First-principles data

## amorphous SiO$_2$ with a surface Si-CH$_3$ density of 4.1 nm⁻², C atom (in a molecule with no bond to the surface; bonded to H, 2 C and Hf; one of 5 alike) of intact adsorbed HfCp(NMe2)3, at a coverage of 0.69/nm²
r2SCAN ΔSCF on r2SCAN+rVV10 geometries results
remark: its lab check passed, but had no case like this; one small patch, and a learned potential made the glass
C 1s core-level binding energy (CLBE, from the surface's pre-adsorption vacuum level, aligned to one measured peak): 289.17 eV